First-principles data

crystal, theory, remark, result
interface of Al0.0625Ga0.9375As0.1875P0.8125 with GaAsP (P fraction 0.625) on a (001) Al0.75Ga0.25P substrate, HSE06 with spin–orbit coupling, -, conduction-band edge of GaAs0.375P0.625 above that of Al0.0625Ga0.9375As0.1875P0.8125 0.031 eV; valence-band edge of Al0.0625Ga0.9375As0.1875P0.8125 above that of GaAs0.375P0.625 -0.186 eV; calculated Eg(Al0.0625Ga0.9375As0.1875P0.8125) 2.090 eV; calculated Eg(GaAs0.375P0.625) 1.935 eV
interface of In0.75Ga0.25As0.625P0.375 with In0.9375Ga0.0625As0.25P0.75 on a (001) InP substrate, HSE06 with spin–orbit coupling, -, conduction-band edge of In0.9375Ga0.0625As0.25P0.75 above that of In0.75Ga0.25As0.625P0.375 0.135 eV; valence-band edge of In0.75Ga0.25As0.625P0.375 above that of In0.9375Ga0.0625As0.25P0.75 0.158 eV; calculated Eg(In0.75Ga0.25As0.625P0.375) 0.820 eV; calculated Eg(In0.9375Ga0.0625As0.25P0.75) 1.113 eV
interface of InP with ZnSTe (Te fraction 0.75) on a (110) InP substrate, HSE06 with spin–orbit coupling, this method failed a lab check: barrier for electrons, conduction-band edge of ZnS0.25Te0.75 above that of InP 0.642 eV
interface of ZnTe with Zn0.5625Cd0.4375Se0.5Te0.5 on a (001) GaSb substrate, HSE06 with spin–orbit coupling, -, conduction-band edge of Zn0.5625Cd0.4375Se0.5Te0.5 above that of ZnTe -0.775 eV; valence-band edge of ZnTe above that of Zn0.5625Cd0.4375Se0.5Te0.5 0.302 eV; calculated Eg(ZnTe) 1.959 eV; calculated Eg(Zn0.5625Cd0.4375Se0.5Te0.5) 1.486 eV
Al0.875Ga0.125As0.8125Sb0.1875/GaAs on GaAs(001), HSE06 with spin–orbit coupling, -, conduction-band edge of GaAs above that of Al0.875Ga0.125As0.8125Sb0.1875 -0.055 eV; valence-band edge of Al0.875Ga0.125As0.8125Sb0.1875 above that of GaAs -0.152 eV; calculated Eg(Al0.875Ga0.125As0.8125Sb0.1875) 1.511 eV; calculated Eg(GaAs) 1.304 eV
Al0.625Ga0.375As0.125Sb0.875/GaSb on GaSb(001), HSE06 with spin–orbit coupling, -, conduction-band edge of GaSb above that of Al0.625Ga0.375As0.125Sb0.875 -0.414 eV; valence-band edge of Al0.625Ga0.375As0.125Sb0.875 above that of GaSb -0.321 eV; calculated Eg(Al0.625Ga0.375As0.125Sb0.875) 1.325 eV; calculated Eg(GaSb) 0.589 eV
interface of β-(Al0.375Ga0.625)2O3 with β-(Al0.125Ga0.875)2O3 on a (−201) β-Ga2O3 substrate, a dielectric-dependent hybrid with spin–orbit coupling, -, conduction-band edge of β-(Al0.125Ga0.875)2O3 above that of β-(Al0.375Ga0.625)2O3 -0.402 eV; calculated Eg(β-(Al0.375Ga0.625)2O3) 5.731 eV; calculated Eg(β-(Al0.125Ga0.875)2O3) 5.247 eV
Si0.3125Ge0.6875/Si0.5Ge0.5 on Si0.5Ge0.5(001), HSE06 with spin–orbit coupling, -, conduction-band edge of Si0.5Ge0.5 above that of Si0.3125Ge0.6875 -0.121 eV; valence-band edge of Si0.3125Ge0.6875 above that of Si0.5Ge0.5 0.197 eV; calculated Eg(Si0.3125Ge0.6875) 0.892 eV; calculated Eg(Si0.5Ge0.5) 0.968 eV
In0.5Al0.5As/Al0.25Ga0.75As0.5Sb0.5 on InP(001), HSE06 with spin–orbit coupling, -, conduction-band edge of Al0.25Ga0.75As0.5Sb0.5 above that of In0.5Al0.5As 0.192 eV; valence-band edge of In0.5Al0.5As above that of Al0.25Ga0.75As0.5Sb0.5 -0.562 eV; calculated Eg(In0.5Al0.5As) 1.429 eV; calculated Eg(Al0.25Ga0.75As0.5Sb0.5) 1.060 eV
interface of PbHf0.5Ti0.5O3 with SrTiO3 on a (001) SrTiO3 substrate, a dielectric-dependent hybrid with spin–orbit coupling, this method failed a lab check: barrier for electrons, conduction-band edge of SrTiO3 above that of PbHf0.5Ti0.5O3 -0.505 eV
Ba0.5Sr0.5ZrO3/YLuO3 on YLuO3(001), a dielectric-dependent hybrid with spin–orbit coupling, this method failed a lab check: barrier for electrons, conduction-band edge of YLuO3 above that of Ba0.5Sr0.5ZrO3 1.741 eV
interface of InP with In0.875Ga0.125As0.6875P0.3125 on a (110) InP substrate, HSE06 with spin–orbit coupling, -, conduction-band edge of In0.875Ga0.125As0.6875P0.3125 above that of InP -0.269 eV; valence-band edge of InP above that of In0.875Ga0.125As0.6875P0.3125 -0.423 eV; calculated Eg(InP) 1.384 eV; calculated Eg(In0.875Ga0.125As0.6875P0.3125) 0.693 eV
interface of GaSb with In0.0625Al0.8125Ga0.125Sb on a (001) GaSb substrate, HSE06 with spin–orbit coupling, -, conduction-band edge of In0.0625Al0.8125Ga0.125Sb above that of GaSb 0.416 eV; valence-band edge of GaSb above that of In0.0625Al0.8125Ga0.125Sb 0.335 eV; calculated Eg(GaSb) 0.589 eV; calculated Eg(In0.0625Al0.8125Ga0.125Sb) 1.340 eV
interface of β-Ga2O3 with β-Al0.5In0.25Ga1.25O3 on a (010) β-Ga2O3 substrate, a dielectric-dependent hybrid with spin–orbit coupling, -, conduction-band edge of β-Al0.5In0.25Ga1.25O3 above that of β-Ga2O3 0.230 eV; calculated Eg(β-Ga2O3) 5.041 eV; calculated Eg(β-Al0.5In0.25Ga1.25O3) 5.172 eV
Hg0.625Zn0.375S/MgS on Hg0.625Zn0.375S(001), HSE06 with spin–orbit coupling, -, conduction-band edge of MgS above that of Hg0.625Zn0.375S 1.970 eV; valence-band edge of Hg0.625Zn0.375S above that of MgS 1.262 eV; calculated Eg(Hg0.625Zn0.375S) 1.237 eV; calculated Eg(MgS) 4.468 eV
interface of KNbO3 with SrHfO3 on a (001) KNbO3 substrate, a dielectric-dependent hybrid with spin–orbit coupling, this method failed a lab check: barrier for electrons, conduction-band edge of SrHfO3 above that of KNbO3 3.054 eV
interface of In0.3125Ga0.6875As0.25P0.75 with AlGaAs (Al fraction 0.5625) on a (001) GaAs substrate, HSE06 with spin–orbit coupling, -, conduction-band edge of Al0.5625Ga0.4375As above that of In0.3125Ga0.6875As0.25P0.75 0.221 eV; valence-band edge of In0.3125Ga0.6875As0.25P0.75 above that of Al0.5625Ga0.4375As 0.003 eV; calculated Eg(In0.3125Ga0.6875As0.25P0.75) 1.732 eV; calculated Eg(Al0.5625Ga0.4375As) 1.956 eV
In0.1875Al0.8125Sb/In0.875Ga0.125As on GaSb(110), HSE06 with spin–orbit coupling, -, conduction-band edge of In0.875Ga0.125As above that of In0.1875Al0.8125Sb -1.365 eV; valence-band edge of In0.1875Al0.8125Sb above that of In0.875Ga0.125As 0.355 eV; calculated Eg(In0.1875Al0.8125Sb) 1.187 eV; calculated Eg(In0.875Ga0.125As) 0.177 eV
interface of AlAsSb (Sb fraction 0.125) with GaAsSb (Sb fraction 0.1875) on a (001) GaAs substrate, HSE06 with spin–orbit coupling, -, conduction-band edge of GaAs0.8125Sb0.1875 above that of AlAs0.875Sb0.125 -0.029 eV; valence-band edge of AlAs0.875Sb0.125 above that of GaAs0.8125Sb0.1875 -0.606 eV; calculated Eg(AlAs0.875Sb0.125) 1.624 eV; calculated Eg(GaAs0.8125Sb0.1875) 0.989 eV
interface of MgSSe (Se fraction 0.5) with Zn0.9375Cd0.0625S0.125Se0.875 on a (001) ZnSe substrate, HSE06 with spin–orbit coupling, -, conduction-band edge of Zn0.9375Cd0.0625S0.125Se0.875 above that of MgS0.5Se0.5 -0.520 eV; valence-band edge of MgS0.5Se0.5 above that of Zn0.9375Cd0.0625S0.125Se0.875 -0.983 eV; calculated Eg(MgS0.5Se0.5) 3.801 eV; calculated Eg(Zn0.9375Cd0.0625S0.125Se0.875) 2.298 eV
BaSnO3/Ba0.5Ca0.5ZrO3 on Ba0.5Ca0.5ZrO3(001), a dielectric-dependent hybrid with spin–orbit coupling, this method failed a lab check: barrier for electrons, conduction-band edge of Ba0.5Ca0.5ZrO3 above that of BaSnO3 2.507 eV
BaZr0.5Sn0.5O3/Sr0.5Pb0.5SnO3 on BaSnO3(001), a dielectric-dependent hybrid with spin–orbit coupling, this method failed a lab check: barrier for electrons, conduction-band edge of Sr0.5Pb0.5SnO3 above that of BaZr0.5Sn0.5O3 -2.704 eV
AlP0.5625Sb0.4375/In0.75Ga0.25P on InP(110), HSE06 with spin–orbit coupling, -, conduction-band edge of In0.75Ga0.25P above that of AlP0.5625Sb0.4375 -0.408 eV; valence-band edge of AlP0.5625Sb0.4375 above that of In0.75Ga0.25P 0.281 eV; calculated Eg(AlP0.5625Sb0.4375) 1.389 eV; calculated Eg(In0.75Ga0.25P) 1.262 eV
Si0.34375Ge0.65625/Si0.5Ge0.5 on Si0.5Ge0.5(110), HSE06 with spin–orbit coupling, -, conduction-band edge of Si0.5Ge0.5 above that of Si0.34375Ge0.65625 -0.061 eV; valence-band edge of Si0.34375Ge0.65625 above that of Si0.5Ge0.5 0.172 eV; calculated Eg(Si0.34375Ge0.65625) 0.880 eV; calculated Eg(Si0.5Ge0.5) 0.991 eV